DFT results

aqueous conversion of [VO(H2O2)(O2)(H2O)3]⁺ (distorted pentagonal bipyramidal, singlet, ligand bound by 2 O and 1 OH, protonated at O and coordinated O) to [V(O2)2(H2O)3]⁺ (pentagonal bipyramidal, singlet, ligand bound by 4 O), balanced by liquid water; ligand, in any protonation state: peroxide; r²SCAN-D4/SMD//B3LYP-D4 with no outer waters (remark: not checked against measurements); standard-state Gibbs free energy change (25 °C) -14.8 kJ mol⁻¹
cubic Y$_{2}$O$_{3}$, H interstitial ($\mathrm{H_{i}}$), charge 0, spin 1/2, about C3 symmetry, nucleus: Y with 6 O at 2.26 to 2.33 Å and 1 H at 2.44 Å, 2.44 Å from the atom with the most spin, mean of 4 alike; HSE (remark: this charge is never the stable one); ∫(ρ↑ − ρ↓) dV over the atom's Voronoi cell -0.002 electrons; integrated s spin density inside the atomic PAW sphere -0.002 electrons; l = 1 component of the spin population in the atom's PAW sphere -0.003 electrons; d contribution to the site's PAW-sphere spin magnetisation -0.002 electrons; f-orbital spin population in the atom's PAW sphere 0.003 electrons
reaction SiHN(CH3)2* → SiN(CH3)2* + H* on Si-terminated ZrSi2(021) (axes c < a < b); r²SCAN+rVV10//rev-vdW-DF2 (remark: not checked against measurements); ΔE of reaction with adsorbates at infinite separation -0.71 eV
amorphous SiO$_{2}$ surface bearing 4.1 OH per square nanometre, etch step (*O)3Si(OH) + HF(g) + HF(g) → (*O)2SiF(OH) + *OH + HF(g) (HF breaking the Si-O back bond, with a second HF as the proton's relay), at a site where one Si atom starts bonded to O at 1.60, O at 1.63, O at 1.64, O at 1.64 Å, 1.45 nm² cell; ωB97M-V//r²SCAN+rVV10 (remark: r2SCAN+rVV10 missed its lab check on barriers; one patch of a glass that a learned potential made; one site of one small amorphous model; the surface is metastable, as it has a lower form); barrier height measured from the adsorbed state 1.09 eV; TS energy relative to separated reactants 0.17 eV; reverse activation energy from the adsorbed products 1.40 eV
formation of the AsH$_{3}$⁺/ZrCl$_{4}$⁻ ion pair in electron collisions with free ZrCl$_{4}$(AsH$_{3}$) molecules; ωB97M-V//ωB97X-D3(BJ) (remark: not checked against measurements); thermochemical threshold at 0 K 8.30 eV
wurtzite-type Al$_{0.67}$Sc$_{0.33}$N(0001) capacitor with Al-terminated RhAl(001) electrodes at zero bias, 8 cation planes thick, ordered alloy with zigzag chains of the rarer cation, CsCl-type RhAl strained to fit the film, abrupt single-domain model, planes counted from the interface that the polarization points away from; r²SCAN+rVV10 (remark: not checked against measurements; the electrode is strained by up to 5.3%); mean net Bader charge on the cations of cation layer 7 2.22 e; mean net Bader charge on the cations of cation layer 8 2.01 e
a-InGaZnO (In:Ga:Zn = 3:1:2), nearest metal to an H on metal at interstitial H (charge -1); HSE06 on r²SCAN geometries (remark: such values missed their lab check; a learned potential made the glass; some sites aren't minima in HSE06; some sites include a lasting rearrangement of the glass; most sites probably have a lower form); mean absolute ⁶⁷Zn NQCC (C_Q) across 10 sites where that atom is Zn 14.4 MHz; min abs(C_Q) of ⁶⁷Zn over 10 sites where the atom is Zn 10.6 MHz; unsigned ⁶⁷Zn QCC (C_Q), max. over 10 Zn sites 25.3 MHz; site-to-site variation in the absolute ⁶⁷Zn quadrupole coupling constant C_Q (1σ, 10 zinc sites) 4.4 MHz; size of the quadrupole coupling C_Q of ⁶⁷Zn (mean over the 4 sites where it's bonded to 3 O and 1 H) 13.4 MHz; size of the quadrupole coupling C_Q of ⁶⁷Zn (mean over the 6 sites where it's bonded to 4 O and 1 H) 15.1 MHz
Al$_{3}$Sc [Pm$\bar{3}$m, No. 221], Ar dopant on a Sc site (ArSc); RPBE (remark: not checked against measurements); formation energy relative to the most stable Ar site in the extreme Al-rich limit, where a native defect has zero formation energy 0.00 eV; formation energy relative to the most stable Ar site in the extreme Sc-rich limit, where a native defect has zero formation energy 1.25 eV; relative formation energy of Ar (most stable site = 0) at chemical potentials midway between the two limits 0.00 eV
(110)-oriented Si surface capped with H atoms, reaction GeCl4(g) + H* → GeCl3* + HCl(g) (exchange with a surface group; the two bonds swap partners) at a surface Si atom, 1.25 nm² cell; r²SCAN+rVV10 (remark: not checked against measurements); intrinsic activation energy (adsorbed state to transition state) 2.35 eV; E$_{TS}$ relative to the separated reactants 2.02 eV; reverse activation energy relative to the adsorbed products 2.24 eV; overall ΔE‡ including the desorption step (greatest rise from any state to any that follows it) 2.35 eV
gaseous SnMe3(NHMe), name: trimethyl(methylamido)tin; ωB97M-V without VV10//ωB97X-D3(BJ) (remark: not checked against measurements); mean static electronic polarizability volume α′ 14.9 Å3
OH-containing amorphous SiO$_{2}$ (OH/Si molar ratio 1/6, cell composition Si$_{36}$O$_{75}$H$_{6}$), one HF molecule; r²SCAN+rVV10 (remark: not checked against measurements; the glass is a bond-switching model); energy of solution at the energetically preferred site (w.r.t. the free gas, negative means bound, median of 5 model cells) -0.73 eV; incorporation energy with zero-point correction at the most stable site (from the free gas, negative if exothermic, median over 5 cells) -0.64 eV
Zn and Hf co-doped wurtzite Al$_{0.75}$Sc$_{0.25}$N (4.17% and 4.17% of cation sites, respectively), stress-free, one quasi-random Al32Sc12Hf2Zn2N48 cell; r²SCAN+rVV10; unit-cell volume per cation site 22.90 Å3; ratio of lattice constants c/a 1.543; mean wurtzite internal parameter u 0.3924
(320)-oriented NiAl surface [Pm$\bar{3}$m, No. 221], unreconstructed, vicinal to (110), lowest-energy edge termination in PBEsol at midway chemical potentials, whose least coordinated atom is Al with 8 neighbours, with 0.5 more Al atoms per period than the crystal and its terraces would have; LDA on rescaled PBEsol geometries (remark: not checked against measurements); E$_{surf}$ (chemical potentials midway between the pure elements' limits) 2.00 J m-2
MgO [Fm-3m], Sn on Mg's site; r²SCAN with HSE06 band edges; zero-phonon line for hole capture in charge state 0 4.36 eV; Franck–Condon relaxation energy on hole trapping by the 0 charge state 1.21 eV; mean phonon energy of the q → q + 1 hole-capture transition with q = 0 76 meV; HR factor S, lower limit (h⁺ capture, charge state 0) 15.9; classical NMP hole-capture barrier (initial charge state 0) 2.05 eV; emission FWHM at 300 K for hole capture in charge state 0 0.75 eV
oxygen vacancy in 1:1:4 amorphous In-Ga-Zn oxide (In:Ga:Zn cation ratio), mean over samples, Fermi level at the conduction band minimum, against ½O2; HISS (remark: a learned potential made the glass; not checked against measurements); ΔE$_{f}$(min) + ΔE$_{m}$(long-range) for charge state +2 4.83 eV
CH$_{3}$C(O)CC(CH$_{3}$)O ligand transfer from adsorbed Ir(CH$_{3}$C(O)CC(CH$_{3}$)O)(acac) to the Ir(211) surface leaving adsorbed Ir(acac), acac: acetylacetonate; r²SCAN+rVV10//rev-vdW-DF2 (remark: this method puts whole depositions too far uphill); ΔE of reaction with adsorbates at infinite separation -0.26 eV
a-InGaZnO (In:Ga:Zn = 5:1:3), Zn atom (neighbours O at 1.91, 1.98, 2.02 and 2.04 Å; nearest metal Zn at 2.99 Å; 3.75 Å from the defect) at interstitial H (charge +1; as a hydroxyl; nearest metals Zn at 2.4 Å, In at 2.5 Å, In at 2.8 Å, In at 3.0 Å and In at 3.1 Å); r²SCAN (remark: such values missed their lab check; a learned potential made the glass); C_Q (e²qQ/h) of ⁶⁷Zn 37.4 MHz; quadrupolar asymmetry parameter η$_{Q}$ 0.43
clean NiSi(010) surface (indexed in Pnma with b as the shortest axis), Cl atom (in Cl3Ta; bonded to Ta, and to Ni of the surface; one of 2 alike) of reacted TaCl5 (split into Cl3Ta (on Ni and Si) and 2 × Cl (on Si)), coverage 0.89 per nm²; PBEsol ΔSCF on r²SCAN+rVV10 geometries (remark: its lab check passed, but had no case like this; the thin slab distorts; the surface is metastable, as it has a lower form; other products may be lower); binding energy E$_{b}$ of the chlorine 2p3/2 level with respect to the Fermi energy after calibration to one experimental line 199.27 eV
a single W adatom on Ru(0001) under 1.5% of biaxial tension; RPBE (remark: the same calculation in r2SCAN+rVV10 missed its lab check on metal adatoms); E$_{ads}$ (vs. isolated atom, negative = bound) -6.435 eV
Ni2Al3 [P-3m1], Si on Al's site, the 2d Al site; LAK + defect scattering theory (remark: not checked against measurements); Δρ$_{0}$,avg/c in the dilute limit 1.63 μΩ cm per at.%
transition state of the gas-phase reaction Al(CH3CH(CH3)O)(CH3)2 + SiH(NH2)3 → AlH(CH3CH(CH3)O)(CH3) + Si(CH3)(NH2)3, singlet path; second reactant: a molecular model of a hydride on nitride; surface modeled: silicon nitride; ωB97X-D3(BJ) (remark: another of the model's groups binds in the highest saddle, which may lie too low); r_Al–C (breaking bond) 2.36 angstrom; bond order (Mayer) of the Al–C bond undergoing cleavage 0.31; r_Si–H (breaking bond) 1.61 angstrom; bond order (Mayer) of the Si–H bond undergoing cleavage 0.69; bond-forming Al···H distance 2.15 angstrom; Mayer bond order of the forming Al-H bond 0.22
adsorbate-free Mo(110), C atom (in C8H13Pt; bonded to 3 C, and to Mo of the surface) of the adsorbed product of the step Pt(MeCp)Me3 → Pt(MeCp)Me2* + Me*, coverage 0.89 per nm²; RPBE ΔSCF on r²SCAN+rVV10 geometries (remark: its lab check passed, but had no case like this; the product may have lower forms); binding energy E$_{b}$ of the carbon 1s level with respect to the Fermi energy after calibration to one experimental line 284.04 eV
Al(CH$_{3}$)$_{2}$F adsorbed on the (110) facet of Al$_{3}$Ta with Al as the terminating layer; r²SCAN+rVV10//rev-vdW-DF2 (remark: the same calculation in rev-vdW-DF2 missed its lab check on binding energies); ΔG$_{ads}$ (harmonic approximation, 200 °C, 10 Pa) -0.41 eV; ΔG$_{ads}$ (harmonic approximation, 300 °C, 10 Pa) -0.13 eV; ΔG$_{ads}$ (harmonic approximation, 400 °C, 10 Pa) 0.16 eV
OH- and NH-terminated β-Si$_{3}$N$_{4}$(0001) (6.0 OH/nm², 6.0 NH/nm²), reaction O-H* + Ru(tmm)(CO)3 → O-Ru(CO)3(tmm·H)* (Ru(tmm)(CO)3 = tricarbonyl(trimethylenemethane)ruthenium), 1.50 nm² cell; r²SCAN+rVV10 (remark: not checked against measurements; the slab has a lower form); ΔE$_{r}$ for forming the adsorbed products from the non-interacting reactants -0.59 eV
InGaZnO$_{4}$ with an amorphous structure, O atom (bonded to 3 Ga; 2.80 Å from the defect) at an O vacancy (charge 0; the missing O was bonded to 2 In, 1 Ga and 1 Zn; nearest metals Ga at 1.4 Å, In at 2.0 Å, Zn at 2.5 Å, In at 2.7 Å and Zn at 3.2 Å); HSE06 on r²SCAN geometries (remark: such values missed their lab check; a learned potential made the glass); oxygen-17 quadrupolar coupling C_Q 5.28 MHz
Si$_{3}$Ge (space group P-4m2) in which B replaces 3.12% of the Ge atoms (3.8×10²⁰ cm⁻³), ordered alloy, periodic array of neutral dopants, at the undoped r2SCAN lattice, no spin-orbit coupling; TASK on r²SCAN geometries (remark: not checked against measurements); ΔE$_{V}$ on doping (host-core aligned) 0.039 eV; spectral weight P$_{Km}$(k) of the valence band edge state 99 %; B character of the VBM 1.0 %; host-core-aligned shift of the conduction band minimum (CBM) with doping 0.042 eV; band-unfolding weight of the CBM state 99 %; projection of the CBM state onto B 0.3 %
N on O's site in amorphous In-Ga-Zn oxide (In:Ga:Zn = 1:4:1), at an O site originally bonded to Ga at 1.81 Å, Ga at 1.91 Å, In at 2.12 Å; r²SCAN (remark: a learned potential made the glass; not checked against measurements, and a related check on crystals missed; a single hole may be bound too weakly; one site in one model); correlation energy U -0.04 eV
Sc$_{3}$RhC$_{4}$ [C2/m, No. 12], r2SCAN structure, axes c < a < b; r²SCAN + spin-orbit coupling + Boltzmann transport with a constant relaxation time (remark: the same calculation in r2SCAN missed its lab check on Hall coefficients for a constant mean free path; so anisotropic that a polycrystal's value can lie far from the mean); low-field ordinary Hall constant at 295 K, averaged over field directions (positive if hole-like) 12.8 ×10⁻¹⁰ m³/C
HfZrO4 [Pc], Al on Hf's site, polar orthorhombic phase, Hf and Zr in alternate (001) planes, charge 0, spin 1/2, about C1 symmetry, nucleus: O with 1 Hf at 2.02 Å and 2 Zr at 2.02 to 2.12 Å, 2.81 Å from the atom with the most spin; HSE (remark: a lower, rearranged state exists); isotropic ¹⁷O hyperfine constant A$_{iso}$ -3.36 MHz; ¹⁷O dipolar hyperfine coupling T (A∥ = a$_{iso}$ + 2T) -2.90 MHz; ¹⁷O quadrupole coupling constant -1.02 MHz; electric field gradient asymmetry parameter 0.75; ∫(ρ↑ − ρ↓) dV over the atom's Voronoi cell 0.014 electrons; integrated s spin density inside the atomic PAW sphere 0.001 electrons
gas-phase dissociative electron attachment e⁻ + SnH2Et → SnH2 + C2H5⁻; ωB97M-V//ωB97X-D3(BJ) (remark: not checked against measurements); thermochemical threshold at 0 K 1.79 eV
single Si vacancy at the mixed Si/Zr-terminated ZrSi(111) surface (CrB type), ideal cut, lowest-energy termination; GGA-PBEsol (remark: not checked against measurements); E$_{f}$^eff at 300 °C (relative to stoichiometric bulk) 2.11 eV
α-GaN, O–Be defect pair (ON–BeGa), charge 0, C3v symmetry, local vibrational mode: the 2nd highest of 4, 2-fold degenerate, in a phonon gap; PBEsol at r²SCAN's lattice (remark: its lab check passed, but had no case like this); harmonic wavenumber 476 cm^-1